First-principles data

Task: estimate the PBE0-D3(BJ) result for gaseous Zn(allyl)2.
Answer: shortest Zn–C bond distance between the central atom and a ligand 1.949 Å, longest Zn-C bond length, centre to ligand 3.683 Å, intrinsic atomic orbital partial charge on the central zinc 1.18 e and q(Zn) of the central atom from Bader analysis 0.82 e